DFT results

| Compound | Symmetry | Case | Functional | Remark | Result | observed |
|---|---|---|---|---|---|---|
| altaite (PbTe) | - | (111) surface plane, a half-occupied layer of Pb termination above Te, from the bulk band edges | HSE06 | - | ionization potential 4.32 eV | PbTe (Fm-3m): ionisation energy 5 eV (photoemission threshold) |
| orthorhombic Ag2 S2 Sn1 Te1 (100) surface | #36 | Ag termination above S, from the bulk band edges | HSE06 | - | ionization potential 5.70 eV | - |
| tetragonal Ba1 Ge3 Pd1 (101) surface | #107 | a half-occupied layer of Ba termination above Ge and Ge | r2SCAN | - | work function 2.53 eV | - |
| tetragonal F6 Mn2 Zn1 (001) surface | #136 | MnF₂ termination above MnF₂, from the bulk band edges | r2SCAN+U | - | electron affinity 2.33 eV | - |
| rhombohedral Lu1 O2 Rb1 | #166 | oxygen vacancy | r2SCAN with HSE06 band edges | further charges may be stable | zero phonon line (electron capture at charge +2) 2.52 eV; relaxation energy (electron capture at charge +2) 0.81 eV; mean phonon energy (electron capture at charge +2) 44 meV; lower bound on the Huang Rhys factor (electron capture at charge +2) 18.3; classical barrier to nonradiative capture (electron capture at charge +2) 0.91 eV; emission peak if radiative (electron capture at charge +2) 1.71 eV | - |
| monoclinic Al1 Cu1 (001) surface | #12 | Al termination above Cu | r2SCAN | - | surface energy 1.17 J/m2 | - |
| orthorhombic Ho2 S4 Zn1 (001) surface | #62 | Zn termination above a half-occupied layer of S, S and 4 Ho, from the bulk band edges | r2SCAN | 4f levels left out | ionization potential 6.35 eV | - |
| rhombohedral ordered Mg₀.₈Zn₀.₂Se | #160 | magnesium vacancy, site 3a at 0 0 0.4 | r2SCAN+rVV10 with HSE06 band edges | - | zero phonon line (electron capture at charge -1) 1.21 eV; relaxation energy (electron capture at charge -1) 0.55 eV; mean phonon energy (electron capture at charge -1) 27 meV; lower bound on the Huang Rhys factor (electron capture at charge -1) 20.5; classical barrier to nonradiative capture (electron capture at charge -1) 0.20 eV; emission peak if radiative (electron capture at charge -1) 0.66 eV | - |
| tetragonal In1 P1 Pt5 (101) surface | #123 | Pt termination above Pt and Pt | r2SCAN | - | work function 4.93 eV | - |
| Zn2SnSe4 | I-4 | N on Se's site | HSE06 | further charges may be stable | transition level above valence band (0/-1) 0.76 eV; transition level below conduction band (0/-1) 1.01 eV | - |
| Ti2Ge3Si | C2221 | dilute As solute | r2SCAN | it replaces Si; with a chemical potential of -0.27 eV for the replaced atom | heat of solution from its element -0.48 eV | - |
| B2 MnZn (110) surface | - | MnZn termination above MnZn | r2SCAN | - | tensile surface stress averaged over directions 1.5 N/m | - |